## Li2HfZn2In (space group I4/mmm)
r2SCAN results
remark: doubtful
E$_{mix}$ (ref. Li$_{2}$HfZn$_{3}$ and Li$_{2}$HfIn$_{3}$, both P4/mmm): 4.877 meV per atom